Simulation summary

ScRhSe3 [R3c], temperature: 600, bands: hse06, doping: 21 by Boltzmann transport at a constant relaxation time (r²SCAN's bands fitted to HSE06's, with spin-orbit coupling) → Seebeck coefficient with 10²¹ electrons per cm³ at 600 K from the bands alone -97 μV/K, conductivity mass with 10²¹ electrons per cm³ at 600 K 0.82 mₑ, complexity factor with 10²¹ electrons per cm³ at 600 K 3.1, peak power factor with electrons at 600 K for 10 fs 37.9 μW/(cm K²), peak power factor with electrons at 600 K for 10 fs along the best axis 40.0 μW/(cm K²), ratio of the best axis's peak power factor with electrons at 600 K to the worst axis's at that doping 1.2
NaTlGa2Te4 [P4/mcc], temperature: 600, bands: hse06, doping: 21 by Boltzmann transport at a constant relaxation time (r²SCAN's bands fitted to HSE06's, with spin-orbit coupling) → Seebeck coefficient with 10²¹ electrons per cm³ at 600 K from the bands alone -46 μV/K, conductivity mass with 10²¹ electrons per cm³ at 600 K 0.61 mₑ, complexity factor with 10²¹ electrons per cm³ at 600 K 1.4, peak power factor with electrons at 600 K for 10 fs 17.3 μW/(cm K²), peak power factor with electrons at 600 K for 10 fs along the best axis 26.2 μW/(cm K²), ratio of the best axis's peak power factor with electrons at 600 K to the worst axis's at that doping 2.0
Ca2FePdH6 [Fm-3m], temperature: 600, bands: hse06, doping: 21 by Boltzmann transport at a constant relaxation time (r²SCAN's bands fitted to HSE06's, with spin-orbit coupling) → Seebeck coefficient with 10²¹ electrons per cm³ at 600 K from the bands alone -121 μV/K, conductivity mass with 10²¹ electrons per cm³ at 600 K 1.11 mₑ, complexity factor with 10²¹ electrons per cm³ at 600 K 2.9, peak power factor with electrons at 600 K for 10 fs 37.8 μW/(cm K²), peak power factor with electrons at 600 K for 10 fs along the best axis 37.8 μW/(cm K²), ratio of the best axis's peak power factor with electrons at 600 K to the worst axis's at that doping 1.0
LiCuTe [I-4c2], temperature: 600, bands: hse06, doping: 21 by Boltzmann transport at a constant relaxation time (r²SCAN's bands fitted to HSE06's, without spin-orbit coupling) → Seebeck coefficient with 10²¹ electrons per cm³ at 600 K from the bands alone -85 μV/K, conductivity mass with 10²¹ electrons per cm³ at 600 K 0.63 mₑ, complexity factor with 10²¹ electrons per cm³ at 600 K 3.7, peak power factor with electrons at 600 K for 10 fs 28.8 μW/(cm K²), peak power factor with electrons at 600 K for 10 fs along the best axis 28.9 μW/(cm K²), ratio of the best axis's peak power factor with electrons at 600 K to the worst axis's at that doping 1.0
TiO2 [R-3], temperature: 600, bands: hse06, doping: 21 by Boltzmann transport at a constant relaxation time (r²SCAN's bands fitted to HSE06's, with spin-orbit coupling) → Seebeck coefficient with 10²¹ electrons per cm³ at 600 K from the bands alone -119 μV/K, conductivity mass with 10²¹ electrons per cm³ at 600 K 2.97 mₑ, complexity factor with 10²¹ electrons per cm³ at 600 K 0.6, peak power factor with electrons at 600 K for 10 fs 15.0 μW/(cm K²), peak power factor with electrons at 600 K for 10 fs along the best axis 26.3 μW/(cm K²), ratio of the best axis's peak power factor with electrons at 600 K to the worst axis's at that doping 2.8